Within PET-MAD-S 1.6 (machine-learned potential), trigonal RbLiTeI₆ (P312) is found to have a lowest optical phonon at the zone centre (negative if imaginary) of 27.65 cm⁻¹. orthorhombic Ga₃AlBAs₅ (Imm2) was studied in PET-OMAD-S (machine-learned potential), where its volume equals 20.7 Å³/atom.